First-principles data

ZnIn2GeN4 [I-42m] was studied in r2SCAN, where its volume equals 13.4 Å³ per atom.

Within HSE06+SOC, an In0.1875Al0.125Ga0.6875As/InxGa1−xP (x = 0.4375) heterostructure on GaAs(001) is found to have an electron barrier from the first layer into the second of 0.246 eV, a hole barrier from the first layer into the second of 0.480 eV, a theoretical first layer's gap of 1.23 eV and a theoretical second layer's gap of 1.95 eV.